formula & space group & case & method & formation energy [eV] \\
\hline
Ti8C3N & P63mc & neutral N vacancy, N-rich & r²SCAN & 5.0 \\
Ag2SnTe2Se & Cmc21 & neutral Ag vacancy, Ag-rich & r2SCAN+rVV10 & 0.3 \\
MgZr$_6$N & P$\bar{1}$, No. 2 & point defect V$_\text{N}^{0}$, at the N-rich extreme & r²SCAN & 4.2 \\
SbAs3Te6 & Cm & neutral Sb vacancy, Sb-rich & r2SCAN+rVV10 & 1.6 \\
ZnGa$_2$SnN$_4$ & I$\bar{4}$2m, No. 121 & point defect V$_\text{N}^{0}$, at the N-rich extreme & r²SCAN & 1.9 \\
Tl$_2$Ag$_2$GeTe$_4$ & Fmm2, No. 42 & point defect V$_\text{Ag}^{0}$, at the Ag-rich extreme & r2SCAN+rVV10 & 0.1 \\
triclinic disilver dimolybdate & - & point defect V$_\text{O}^{0}$, at the O-rich extreme & r²SCAN & 3.3 \\
Al$_7$C$_3$N$_3$ & P6$_3$mc, No. 186 & point defect V$_\text{Al}^{0}$, at the Al-rich extreme & r²SCAN & 0.5 \\
BaSr$_5$O$_6$ & C2/m, No. 12 & point defect V$_\text{O}^{0}$, at the O-rich extreme & r²SCAN & 6.8 \\
La3Ni2B2N3 & I4/mmm & neutral N vacancy, N-rich & r²SCAN & 2.9 \\
Ga4GeSb2Te & I-42m & neutral Te vacancy, Te-rich & r2SCAN+rVV10 & 3.4 \\
Cu$_2$BeSiTe$_4$ & I$\bar{4}$, No. 82 & point defect V$_\text{Te}^{0}$, at the Te-rich extreme & r2SCAN+rVV10 & 2.8 \\
dizirconium oxide phosphate & Cmce, No. 64 & point defect V$_\text{O}^{0}$, at the O-rich extreme & r²SCAN & 4.8 \\
ScTi4N5 & I4/m & neutral N vacancy, N-rich & r²SCAN & 3.3 \\
V3MoO6 & R32 & neutral Mo vacancy, Mo-rich & r²SCAN & 0.9 \\
hexagonal Al$_4$SiC$_4$ & - & point defect V$_\text{Al}^{0}$, at the Al-rich extreme & r²SCAN & 3.9 \\
Rb2Ge2S5 & C2/c & neutral S vacancy, S-rich & r2SCAN+rVV10 & 1.2 \\
Tb$_4$Rh$_7$Sb$_6$ & Im$\bar{3}$m, No. 229 & point defect V$_\text{Sb}^{0}$, at the Sb-rich extreme & r2SCAN+rVV10 & 2.2 \\
neodymium gallium borate & R32, No. 155 & point defect V$_\text{O}^{0}$, at the O-rich extreme & HSE06 & 5.8 \\
TiTeSe & P2$_1$/m, No. 11 & point defect V$_\text{Se}^{0}$, at the Se-rich extreme & r2SCAN+rVV10 & 2.6 \\
cubic perovskite SrNbO$_3$ & - & point defect V$_\text{O}^{0}$, at the O-rich extreme & r²SCAN & 6.4 \\
Tm$_3$RuZn$_2$ & P4/mmm, No. 123 & point defect V$_\text{Tm}^{0}$, at the Tm-rich extreme & r²SCAN & 2.4 \\
Bi3AuSe2 & P-3m1 & neutral Se vacancy, Se-rich & r²SCAN & 0.8 \\
Ho$_3$GaO$_6$ & Cmc2$_1$, No. 36 & point defect V$_\text{O}^{0}$, at the O-rich extreme & r²SCAN & 5.2 \\